First-principles data

Crystal	Space group	Case	Theory	Remark	Luminescence band width at 0 K for capture of a hole by the defect with charge +1 [eV]
monoclinic HfO2	P21/c	Re on Hf's site, net spin 1 μB at charge +2 and 2 μB at charge +1	HSE	the host also self-traps holes; such values missed their lab check	0.50